## Ca₄Pt₃ [No. 166], (101̄1) slab, film thickness 8.3 Å
HSE06 results
density of states within about 0.2 eV of the Fermi level: 0.488 states/eV per atom

## titanium orthosilicate, (010)-oriented film, thickness ≈ 9 Å, indices referred to the ordered cell, Se substituted for the outermost O
r²SCAN results
density of states within about 0.2 eV of the Fermi level: 0.229 states/eV per atom
spin polarisation near the Fermi level: 63.11 %
largest spin moment on one atom: 0.553 μB

## VMo4Ge3 [I4/mcm], (101) surface, 6.5 Å film
PBEsol results
density of states within about 0.2 eV of the Fermi level: 0.753 states/eV per atom

## Mg₂Y₆C [No. 12]
PBEsol results
density of states within about 0.2 eV of the Fermi level: 1.022 states/eV per atom

## Ag₂ClF₂ [No. 70], (001) slab, film thickness 7.1 Å
r²SCAN results
density of states within about 0.2 eV of the Fermi level: 0.408 states/eV per atom

## Cr₂Hf₂C₃ [No. 12]
PBEsol results
density of states within about 0.2 eV of the Fermi level: 0.607 states/eV per atom
shear modulus (Hill average): 144.7 GPa
Young's modulus (Hill average): 359.3 GPa
Poisson's ratio (Hill average): 0.242
longitudinal speed of sound in a polycrystal: 6.395 km/s
transverse speed of sound in a polycrystal: 3.731 km/s

## ScPd₄Au₅ [No. 2], (001) slab, film thickness 6.1 Å
r²SCAN+SOC results
density of states within about 0.2 eV of the Fermi level: 0.315 states/eV per atom

## Ti₇Rh [No. 71], (010) slab, film thickness 11.2 Å
LDA results
density of states within about 0.2 eV of the Fermi level: 1.566 states/eV per atom

## Y₃Au₂Zn, (110)-oriented film, ~13 Å thick, outermost Au replaced by Li
HSE06 results
density of states within about 0.2 eV of the Fermi level: 0.672 states/eV per atom

## Co₄Ni [No. 12], (001) slab, film thickness 10.5 Å
PBEsol results
density of states within about 0.2 eV of the Fermi level: 1.285 states/eV per atom
spin polarisation near the Fermi level: -75.43 %
largest spin moment on one atom: 1.837 μB

## Sr₂Pd₂Ga [No. 43]
SG4 results
density of states within about 0.2 eV of the Fermi level: 0.524 states/eV per atom

## Sr2Pd2Zn3 [C2/m], (010) surface, 10.3 Å film
PBEsol results
density of states within about 0.2 eV of the Fermi level: 0.443 states/eV per atom

## Mn4CuAl5 [P4/mmm], (110) surface, 5.8 Å film
r²SCAN results
density of states within about 0.2 eV of the Fermi level: 0.498 states/eV per atom
spin polarisation near the Fermi level: -49.77 %
largest spin moment on one atom: 3.896 μB

## Sc6RuCo [I4/mmm]
AM05 results
density of states within about 0.2 eV of the Fermi level: 1.375 states/eV per atom
largest spin moment on one atom: 0.001 μB

## NbCo₃Al₂ [No. 123]
HSE06 results
density of states within about 0.2 eV of the Fermi level: 0.347 states/eV per atom

## CoNi₃Cu₂ [No. 164], (0001) slab, film thickness 18.2 Å
r²SCAN results
density of states within about 0.2 eV of the Fermi level: 0.926 states/eV per atom
spin polarisation near the Fermi level: -70.40 %
largest spin moment on one atom: 2.153 μB